First-principles data

4H-SiC, Oᵢ-Cᵢ, overall spin moment 1 μB when the defect charge is +1, 0 μB when it is 0 / HSE06 hybrid DFT / mass-weighted structural difference ΔQ = (Σ mi ΔR_i²)^½ between charge states +1 and 0 2.05 amu^½ Å / maximum atomic displacement between charge states +1 and 0 0.41 Å
hafnon (HfSiO₄), F_O defect, overall spin moment 0 μB when the defect charge is +1, 1 μB when it is 0 / HISS (remark: one charge is never the lowest (negative U)) / mass-weighted structural difference ΔQ = (Σ mi ΔR_i²)^½ between charge states +1 and 0 4.86 amu^½ Å / maximum atomic displacement between charge states +1 and 0 0.70 Å
tetragonal SrTiO₃, W_Ti defect, overall spin moment 0 μB when the defect charge is +2, 1 μB when it is +1 / r2SCAN meta-GGA (remark: one charge would lose its carrier to a band; depends on the cell's size; may include a distortion of the host itself) / mass-weighted structural difference ΔQ = (Σ mi ΔR_i²)^½ between charge states +2 and +1 2.16 amu^½ Å / maximum atomic displacement between charge states +2 and +1 0.09 Å
monoclinic ZrO₂, N_O defect, 3-coordinate O site, mean O–Zr bond length 2.09 Å, spin-only moments 0 μB (charge +5) and 1 μB (charge +4) / HISS (remark: it has rearranged away from the named sites; an unsure charge correction) / mass-weighted structural difference ΔQ = (Σ mi ΔR_i²)^½ between charge states +5 and +4 2.28 amu^½ Å / maximum atomic displacement between charge states +5 and +4 0.24 Å
GaN, Mn_Ga-F_N, overall spin moment 4 μB when the defect charge is +2, 5 μB when it is +1 / HISS / mass-weighted structural difference ΔQ = (Σ mi ΔR_i²)^½ between charge states +2 and +1 1.69 amu^½ Å / maximum atomic displacement between charge states +2 and +1 0.17 Å
wurtzite ZnO in P63mc, C on O's site, net spin 2 μB at charge 0 and 1 μB at charge -1 / HISS / mass-weighted structural difference ΔQ = (Σ mi ΔR_i²)^½ between charge states 0 and -1 2.93 amu^½ Å / maximum atomic displacement between charge states 0 and -1 0.15 Å
beta-Si3N4 in P63/m, Al on Si's site next to Si on N's site, on the N site with 3 Si neighbours at a mean 1.73 Å, net spin 0 μB at charge +2 and 1 μB at charge +1 / HSE06 hybrid DFT (remark: it has rearranged away from the named sites; one charge is never the lowest (negative U)) / mass-weighted structural difference ΔQ = (Σ mi ΔR_i²)^½ between charge states +2 and +1 4.42 amu^½ Å / maximum atomic displacement between charge states +2 and +1 0.54 Å
alpha-quartz SiO₂ in P3₂21, Cuᵢ-C_O, total spin moment of 1 μB in the -2 charge state and 0 μB in the -3 charge state, with a metastable structure in the -3 charge state / HISS (remark: one charge is never the lowest (negative U); an unsure charge correction) / mass-weighted structural difference ΔQ = (Σ mi ΔR_i²)^½ between charge states -2 and -3 5.90 amu^½ Å / maximum atomic displacement between charge states -2 and -3 0.53 Å
diamond cubic Si in Fd-3m, Tc on Si's site, net spin 1 μB at charge 0 and 0 μB at charge -1 / HSE06 hybrid DFT / mass-weighted structural difference ΔQ = (Σ mi ΔR_i²)^½ between charge states 0 and -1 0.64 amu^½ Å / maximum atomic displacement between charge states 0 and -1 0.04 Å
AlN, Li_Al defect, total spin moment of 3 μB in the +1 charge state and 2 μB in the 0 charge state, with a metastable structure in the 0 charge state / r2SCAN meta-GGA (remark: the spin is unsure) / mass-weighted structural difference ΔQ = (Σ mi ΔR_i²)^½ between charge states +1 and 0 1.12 amu^½ Å / maximum atomic displacement between charge states +1 and 0 0.12 Å
MgO in Fm-3m, Fe on Mg's site, net spin 4 μB at charge 0 and 3 μB at charge -1 / r2SCAN meta-GGA / mass-weighted structural difference ΔQ = (Σ mi ΔR_i²)^½ between charge states 0 and -1 1.19 amu^½ Å / maximum atomic displacement between charge states 0 and -1 0.13 Å
rutile TiO₂, Cu_Ti defect, overall spin moment 1 μB when the defect charge is -2, 0 μB when it is -3 / DD-r2SCAN (remark: depends on the cell's size) / mass-weighted structural difference ΔQ = (Σ mi ΔR_i²)^½ between charge states -2 and -3 2.08 amu^½ Å / maximum atomic displacement between charge states -2 and -3 0.17 Å
interstitial O near the interface of amorphous HfO2 on amorphous In2O3, 1.0 Å into the amorphous In2O3 from interface 1, bonded to 1 Hf + 2 In at charge +2, bonded to 2 Hf + 2 In at charge -2 / HSE06 hybrid DFT (remark: one site in one model; the glass itself may hold the carrier; the defect moves or rebonds away from this site; not converged with the cell's size; its depth differs with its charge; this method missed its lab check; includes rebonding) / mass-weighted atomic displacement on charge capture or emission, ΔQ (0/-2) 30.2 amu^½ Å
ferroelectric orthorhombic HfO₂, Oᵢ defect, overall spin moment 1 μB when the defect charge is -1, 0 μB when it is -2 / HSE06 hybrid DFT (remark: one charge is never the lowest (negative U)) / mass-weighted structural difference ΔQ = (Σ mi ΔR_i²)^½ between charge states -1 and -2 3.70 amu^½ Å / maximum atomic displacement between charge states -1 and -2 0.29 Å
α-Al2O3 in R-3c, interstitial W, net spin 0 μB at charge +6 and 1 μB at charge +5, in a metastable form at charge +5 / DD-r2SCAN (remark: the same atoms are lower as another defect; one charge is never the lowest (negative U); an unsure charge correction) / mass-weighted structural difference ΔQ = (Σ mi ΔR_i²)^½ between charge states +6 and +5 1.12 amu^½ Å / maximum atomic displacement between charge states +6 and +5 0.07 Å
V_Ga near the interface of an Al₂O₃ layer on the As-terminated In₀.₅Ga₀.₅As(001) surface, 2.4 Å deep in In₀.₅Ga₀.₅As at the lower interface 2, As-terminated In₀.₅Ga₀.₅As(001)/Al₂O₃, 4 As neighbours / HSE06 hybrid DFT (remark: one site in one model; one charge is only metastable; the defect moves or rebonds away from this site; not converged with the cell's size; this method missed its lab check; includes rebonding) / mass-weighted atomic displacement on charge capture or emission, ΔQ (-1/-3) 32.6 amu^½ Å